DFT results

Within HISS, the (100) surface plane of tetragonal Fr$_2$AsOF$_5$ (space group #107) (9.5 Å film) is found to have a theoretical band gap of 5.92 eV.
The (101) surface plane of tetragonal TaCo$_5$Al$_4$ (space group #123) (8.2 Å film) was studied in mBEEF, where its theoretical band gap equals 0.00 eV.
Within DFT-PBEsol, tetragonal Sr$_2$MgZnBi$_4$ (space group #119) is found to have a theoretical band gap of 0.00 eV.
Within vdW-DF-C09, the (100) surface plane of tetragonal TaIrZn$_2$ (space group #119) (4.2 Å film) is found to have a theoretical band gap of 0.00 eV.
Within DFT-PBEsol, the (110) surface plane of tetragonal Cs$_5$HF$_4$ (space group #87) (20.1 Å film) is found to have a theoretical band gap of 2.38 eV.
The (110) surface plane of tetragonal Fe$_2$AgAl$_3$ (space group #123) (8.1 Å film) was studied in DFT-r2SCAN, where its theoretical band gap equals 0.00 eV.
Within HSE12s, the (11-20) surface plane of trigonal CsYSnCl$_6$ (space group #149) (14.3 Å film) is found to have a theoretical band gap of 4.58 eV.
The (100) surface plane of CaBe2Ge2-type CeNi$_2$As$_2$ (4.2 Å film) was studied in DFT-HSE06, where its theoretical band gap equals 0.00 eV.